{"formula": "amorphous InGaZnO4 with 6.9 OH per nm²", "case": "surface Ga atom (bonded to 4 O, and to N of the adsorbate; 2.3 Å below the adsorbate-free surface's top heavy atom) beside intact adsorbed HNMe2, coverage 0.86 per nm²", "xc": "HSE06 ΔSCF on r2SCAN+rVV10 geometries", "remark": "its lab check passed, but had no case like this; one small patch, and a learned potential made the glass; the surface is metastable, as it has a lower form; its calibration, in a metal, may not carry over", "Ga 2p3/2 binding energy (referenced to the vacuum level of the adsorbate-free surface, calibrated to one measured line) [eV]": 1122.34}
{"formula": "an extra Ir atom in fluorosilicate glass (SiOF) with 7% F", "case": "mean over cells' lowest sites", "xc": "PBEsol on r2SCAN geometries", "remark": "not checked against measurements; the glass is a bond-switching model; inside a band", "(3+/2+) CTL above the VBM [eV]": -0.84}
{"formula": "gaseous CrS", "case": "name: chromium monosulfide", "xc": "ωB97M-V//ωB97X-D3(BJ)", "remark": "spin-contaminated", "ground-state spin multiplicity (2S + 1)": 5}
{"formula": "PH3 adsorbed on amorphous SiO2 with 4.1 Si-CH3 per nm²", "case": "coverage 0.69 per nm², intact", "xc": "ωB97M-V//r2SCAN+rVV10", "remark": "not checked against measurements; one small patch, and a learned potential made the glass", "E_ad (negative values indicate attraction to the surface) [eV]": -0.34}
{"formula": "gas-phase reaction Si(nPr)(OMe)3 + HF → Si(nPr)F(OMe)2 + MeOH", "xc": "PBE0-D3(BJ)", "remark": "not checked against measurements", "reaction enthalpy at 298 K [kJ/mol]": -41.5, "reaction entropy at a temperature of 298 K and a pressure of 1 bar [J/(mol K)]": 23}
{"formula": "gaseous ZrMeF2", "case": "name: difluoro(methyl)zirconium", "xc": "ωB97M-V//ωB97X-D3(BJ)", "Zr 4d contribution to the hole orbital after ionisation without geometry relaxation [%]": 62, "Zr 5s contribution to the hole orbital after ionisation without geometry relaxation [%]": 30, "proportion of the orbital vacated on vertical ionisation lying outside the occupied shells of the free atoms [%]": 5, "rms radius of the hole orbital for vertical ionization [Å]": 1.6}
{"formula": "gas-phase ion-pair formation e⁻ + GaMe2(OCH2CF3) → GaMe(OCH2CF3)⁺ + CH3⁻ + e⁻", "xc": "PBE0-D3(BJ)//ωB97X-D3(BJ)", "remark": "not checked against measurements", "thermochemical reaction threshold ΔE(0 K) [eV]": 9.76}
{"formula": "NO on an isolated monolayer of MoS2", "case": "coverage 0.72 per nm², intact", "xc": "r2SCAN+rVV10", "remark": "not checked against measurements", "E_ad (negative values indicate attraction to the surface) [eV]": -0.13}
{"formula": "GaN (gallium nitride)", "sg": "P6_3mc, #186", "case": "wurtzite structure, in shear on (10-10) along [-12-10], other stresses relaxed", "xc": "r2SCAN", "remark": "not checked against measurements", "engineering shear strain γ at the ideal shear strength [%]": 28}
{"formula": "amorphous In-Ga oxide (In:Ga = 1:1)", "case": "O vacancy (charge +1; the missing O was bonded to 1 In and 2 Ga; nearest metals Ga at 1.7 Å, Ga at 1.7 Å, In at 2.6 Å, In at 3.6 Å and In at 3.9 Å)", "xc": "HSE06 on r2SCAN geometries", "remark": "not checked against measurements; a learned potential made the glass; this form is never the stable one in HSE06", "root-mean-square width of the entire electron spin resonance spectrum arising from indium, gallium and hydrogen hyperfine interactions [mT]": 63.0, "rms EPR linewidth ΔB_rms (whole pattern, In, Ga and H hyperfine structure, top-contributing nucleus left out) [mT]": 28.9, "spin participation ratio (as a fraction of a cell of about 180 atoms)": 0.039}
{"formula": "m-ZrO2(-111) hydroxylated with 4.5 bridging OH nm⁻²", "case": "reaction O-H* + Hf(NMe2)4 → O-Hf(NMe2)3* + HNMe2 (Hf(NMe2)4 = tetrakis(dimethylamido)hafnium) at a full inhibitor layer of acetylacetone (enol) (bound by Hacac + OH* → C5H7O2* + H2O; 3.0 per nm²), 1.33 nm² cell, gas at 10 Pa", "xc": "transition-state theory on r2SCAN+rVV10", "remark": "not checked against measurements; a higher saddle may lie on the way; an unconfirmed saddle; with estimated vibrations", "k_B T² d ln k/dT for the reaction from the adsorbed state at 250 °C [eV]": 2.56, "log₁₀ of the Arrhenius prefactor for the surface reaction starting from the adsorbed state, in s⁻¹, at 250 °C": 7.1, "base-10 logarithm of the unimolecular rate constant from the adsorbed state in s⁻¹ at 250 °C": -17.6, "log10 of the reaction probability per impingement at T = 250 °C": -32.3}
{"formula": "single Sn atom on freestanding monolayer 1H-MoSe2 with a V_Mo defect", "case": "at the transition state for passing through", "xc": "r2SCAN+rVV10", "atom-to-midplane distance of the sheet [Å]": 1.76, "Bader effective charge of Sn, positive for electron loss [e]": 1.06, "Hirshfeld moment on Sn [Bohr magnetons]": 0.10, "total magnetic moment [Bohr magnetons]": 2, "minimum Sn–Se distance [Å]": 2.48, "energy penalty for distorting the sheet [eV]": 1.41}
{"formula": "HF2⁻ attack on a Si(CH2SiH3)(OH)2-NHSiH3 cluster representing SiCN with Si–N bond rupture in aqueous medium", "case": "3 further explicit waters, etchant at 1 mol/L, associative path", "xc": "ωB97M-V/C-PCM//B3LYP-D4", "remark": "this method missed its lab check; in ωB97M-V/SMD it lies below a neighboring minimum, so is no barrier from that side", "Gibbs free energy of TS2 (Si–N bond cleavage) relative to the separated reactants at 25 °C [kJ/mol]": 10.8}
{"formula": "F-covered monoclinic ZrO2(-111), 18.0 F atoms/nm²", "case": "reaction Zr* + 4 F* + 2 CH4(g) → Zr vacancy + ZrF2(CH3)2(g) + 2 HF(g) at a top Zr atom (originally bonded to already come out onto the surface, 6.4 Å from its site, and has 6 F), in a rebuilt form of the surface, 1.33 nm² cell", "xc": "HSE06-D3(BJ)//r2SCAN+rVV10", "remark": "r2SCAN+rVV10 missed its lab check on which materials etch; the surface has many rebuilt forms, and lower ones may exist; the surface is metastable, as it has a lower form", "net reaction energy per atom removed [eV]": 7.08}
{"formula": "perovskite gadolinium scandate", "xc": "r2SCAN+rVV10 with PBEsol's Born charges and ε∞", "static k value (at 0 K)": 24.5}
{"formula": "zinc-blende indium phosphide", "sg": "F-43m, #216", "case": "Cl dopant on a P site, charge +2", "xc": "PBEsol", "nearest-neighbor Cl–In distance (4 In atoms) [Å]": 2.86, "Cl–In bond-stretching force constant (4 nearest In neighbours) [eV/Å²]": 0.2}
{"formula": "dissociative electron ionisation of an isolated TeOCl2 molecule into TeOCl⁺, atomic chlorine and 2 outgoing electrons", "xc": "B2GP-PLYP-D3(BJ)//ωB97X-D3(BJ)", "remark": "not checked against measurements", "thermochemical reaction threshold ΔE(0 K) [eV]": 11.59}
{"formula": "diamond cubic Si", "sg": "Fd-3m", "case": "interstitial W, charge +1, spin 1/2, about C3v symmetry, nucleus: Si with 4 Si at 2.35 to 2.36 Å, 6.09 Å from the atom with the most spin, mean of 6 alike", "xc": "PBEsol on HSE06 geometries", "remark": "sensitive to the k-mesh", "spin density integrated over the atom's Voronoi cell [electrons]": 0.005}
{"formula": "ZrO2, tetragonal, S.G. P42/nmc, cation sites 6.25% Y and 6.25% Nb", "case": "clamped to the polar phase's (001) plane at -2% biaxial strain, in its own lowest orientation, one quasi-random Zr28Y2Nb2O64 cell", "xc": "r2SCAN", "remark": "the same calculation in r2SCAN+rVV10 missed its lab check", "tr(ε^S)/3 (static, relative)": 44.9, "out-of-plane static k value at fixed strain (4-fold axis perpendicular to the film plane)": 19.9, "smallest principal component of the clamped static dielectric tensor": 19.9, "middle principal static relative permittivity at fixed strain": 53.1, "largest principal static ε_r at constant strain": 61.6}
{"formula": "tetragonal (P42/nmc) ZrO2 with Se on 1.56% of the anion sites", "case": "stress-free, Zr32O63Se cell", "xc": "LDA", "remark": "the same calculation in r2SCAN+rVV10 missed its lab check; the tetragonal cell is distorted, and is tetragonal only on average; the cell is held, and may deform if free; linear only in small fields; functionals disagree widely", "tr(ε^S)/3 (static, relative)": 63.0, "smallest principal component of the clamped static dielectric tensor": 20.7, "middle principal static relative permittivity at fixed strain": 54.9, "largest principal static ε_r at constant strain": 113.3}
{"formula": "AlMeCl2 adsorbed on bare Mo(110)", "case": "coverage 0.89 per nm², reacted: split into AlCH3 (on Mo) and 2 × Cl (on Mo), 2 Al-Cl bonds opened", "xc": "vdW-DF2", "remark": "the same calculation in r2SCAN+rVV10 missed its lab check; counts from the monomer, though the vapour can be largely dimers; other products may be lower", "reactive adsorption energy from the gas (negative if exothermic) [eV]": -2.31}
{"formula": "a-Si3N4 with 4.3 NH2/nm² and 4.3 NH/nm²", "case": "reaction Ru(cymene)(chd) → Ru(cymene)* + chd (Ru(cymene)(chd) = (1,3-cyclohexadiene)(p-cymene)ruthenium), 1.16 nm² cell, gas at 10 Pa", "xc": "transition-state theory on HSE06-D3(BJ)//r2SCAN+rVV10", "remark": "r2SCAN+rVV10 missed its lab check on sticking probabilities; a lower path may exist; its edge-sharing tetrahedra may be unusually reactive; one patch of a glass that a learned potential made; the slab has a lower form; with estimated vibrations", "base-10 logarithm of the unimolecular rate constant from the adsorbed state in s⁻¹ at 250 °C": -15.6}
{"formula": "m-hafnium oxide", "case": "complex of a C dopant on an O site and a C dopant on an O site, in its lowest form at each charge", "xc": "HSE06", "remark": "the supercell may bias an open shell's anisotropy; not checked against measurements", "dE_f/dε_∥ ((001) biaxial strain, tension positive, charge state +1, E_F = E_VBM) [meV/%]": -61, "dE^f/dε under [100] uniaxial tension, charge state +1, E_F = E_V [meV/%]": -43}
{"formula": "gas-phase ligand-exchange TS for WCl6 + SiH2I2 → WCl5I + SiH2ClI", "case": "singlet path", "xc": "ωB97X-D3(BJ)", "imaginary-mode wavenumber (magnitude) [1/cm]": 74, "net charge of the first reactant fragment from Hirshfeld population analysis [e]": -0.04}
{"formula": "perovskite phase of SrHfO3", "case": "(001) film at +2% biaxial strain, space group Pnma", "xc": "r2SCAN+rVV10", "remark": "not checked against measurements", "effective coordination number (ECoN) of Hf": 6, "largest Hf displacement magnitude u_max from ideal positions [Å]": 0.00, "largest O displacement magnitude u_max from ideal positions [Å]": 0.45}
{"formula": "Cl in place of Si at the Σ = 5 (310) symmetric tilt grain boundary (tilt axis [001]) in fluorite NiSi2", "case": "most stable site, one solute atom per 0.92 nm²", "xc": "r2SCAN", "shortest Cl-Si distance from the solute [Å]": 2.15, "shortest Cl-Ni distance from the solute [Å]": 2.18, "Bader charge on the Cl solute atom [e]": -0.75, "Voronoi volume of the Cl solute [Å³]": 19.9}
{"formula": "V_O near the interfaces of SiO2 on polar-terminated GaN", "case": "5.8 Å into the amorphous SiO2 from interface 1, the Ga face, (0001), of GaN against SiO2, at a site bonded to 2 Si, Fermi level at the VBM of GaN, against O2 molecules", "xc": "HISS", "remark": "one site in one model; not checked against measurements", "formation energy (q = 0) [eV]": 6.46}
{"formula": "cyclo[CH2CH2CH2CH2CHCH]* → cyclo[CH2CH2CH2CHCHCH]* + H* on the Si-terminated (110) surface of Mo5Si3", "xc": "optB88-vdW//rev-vdW-DF2", "remark": "not checked against measurements", "ΔE_rxn (species adsorbed separately) [eV]": 0.22}
{"formula": "Si3Ge:Al (P-4m2, [Al] = 3.8×10²⁰ cm⁻³, 1.04% of Si sites)", "case": "ordered alloy, periodic array of neutral dopants, site beside 2 Si and 2 Ge, at the undoped r2SCAN lattice, site symmetry mm2", "xc": "r2SCAN", "remark": "not checked against measurements; another form is close in energy, and other methods may prefer it", "relative change in lattice parameter c on relaxing the cell [%]": 0.088, "in-plane lattice strain (⊥ c) on relaxing the cell [%]": 0.051, "linear lattice dilation per unit dopant density [Å³]": 1.68, "theoretical ΔE_g from dopant-induced strain only [eV]": 0.002}
{"formula": "bare Cu(111)", "case": "reaction [C5H4N]* + Ru(dmbd)(CO)3 → [C5H4N]Ru(dmbd)(CO)2* + CO (Ru(dmbd)(CO)3 = tricarbonyl(2,3-dimethylbutadiene)ruthenium) at a full inhibitor layer of pyridine (bound by pyridine → C5H4N* + ½ H2; 4.7 per nm²), 1.48 nm² cell", "xc": "r2SCAN+rVV10", "remark": "not checked against measurements; from a constrained structure, not a true saddle", "TS energy relative to separated reactants [eV]": 2.59, "activation energy E_a referenced to the adsorbed state [eV]": 3.11}
{"formula": "gas-phase reaction ZnCl(NEtMe) → ZnHCl + MeN=CHMe", "xc": "transition-state theory on PBE0-D3(BJ)", "remark": "not checked against measurements", "log10 of the high-pressure-limit unimolecular rate constant k∞ in s⁻¹ at 200 °C": -5.9, "log10 of the high-pressure-limit unimolecular rate constant k∞ in s⁻¹ at 300 °C": -2.5, "log10 of the high-pressure-limit unimolecular rate constant k∞ in s⁻¹ at 400 °C": -0.1}
{"formula": "ZrCo2Si2", "sg": "I4/mmm, #139", "case": "r2SCAN structure", "xc": "r2SCAN + Boltzmann transport with a constant mean free path", "remark": "this method missed its lab check; the bands' parts of the mean Hall coefficient nearly cancel, so unequal scattering could change even its sign", "weak-field ordinary Hall coefficient at 295 K with the magnetic field along the a axis [×10⁻¹⁰ m³/C]": 0.402, "ordinary weak-field Hall coefficient at 295 K with the field along the c axis (negative for electron-like carriers) [×10⁻¹⁰ m³/C]": -0.050, "direction-averaged ordinary low-field Hall coefficient R_H at 295 K (negative for electrons) [×10⁻¹⁰ m³/C]": 0.251}